Computed values

## GaAl3O6 (No. 148)
r2SCAN with HSE06 band edges results
p-type limit of E_F − E_V: 1.07 eV
n-type Fermi-level limit below the conduction band edge: 1.59 eV

## Al0.5Ga1.5Se3 (No. 9), substitutionally disordered alloy
DFT (r2SCAN) results
average Ga–Se nearest-neighbor distance: 2.43 Å
average Al–Se nearest-neighbor distance: 2.41 Å